Simulation summary

Calculations on CaPtCN [P4/nmm] with GGA-PBEsol yield a formation energy per atom of -0.4 eV/atom. Calculations on ScRhCuSi2 [I-4m2] with r²SCAN yield a formation energy per atom of -0.8 eV/atom. With r²SCAN, we obtain for VMnGa [I4mm] a formation energy per atom of -0.1 eV/atom. With GGA-PBEsol, we obtain for Hg2SnGeAs4 [I-4] a formation energy per atom of 0.0 eV/atom. Calculations on K5H4F [R-3m] with AM05 (remark: doubtful: it includes the strain energy of another functional's geometry) yield a formation energy per atom of -0.7 eV/atom. With LAK, we obtain for cesium strontium iodide [Cmcm] (remark: doubtful: it includes the strain energy of another functional's geometry) a formation energy per atom of -2.1 eV/atom. Calculations on Ba3Sc2Cu2O5Te2 [I4/mmm] with r²SCAN yield a formation energy per atom of -2.5 eV/atom. With GGA-PBEsol, we obtain for Ga4AlSb5 [Imm2] a formation energy per atom of -0.1 eV/atom.